First-principles data

With r2SCAN+rVV10, we obtain for a surface Cu atom (bonded to O and H, and to C of the adsorbate; 0.7 Å below the adsorbate-free surface's top heavy atom) beside reacted SiH2(NHtBu)2 (split into C8H21N2Si (on Cu and O) and OH (with O from the slab, with no bond to the surface)) on bare Cu2O(111) (coverage 0.81 per nm²) (remark: another termination may be more stable; the surface is metastable, as it has a lower form; includes a rearrangement of the slab; other products may be lower) a bond length Cu-O of 1.90 Å, a bond length Cu-H of 1.91 Å and a bond length Cu-C (to the adsorbate) of 2.30 Å.